Computed values

1. YAB (YAB): HSE06+D3 lattice parameter a 9.237 Å, c 7.170 Å; vs lab value: a = 9.295, c = 7.243 Å (huntite type, single crystal, X-ray diffraction)
2. beta-barium orthotitanate: RPBE lattice parameter a 6.298 Å, b lattice parameter 7.833 Å, c 12.204 Å, β angle 117.82 deg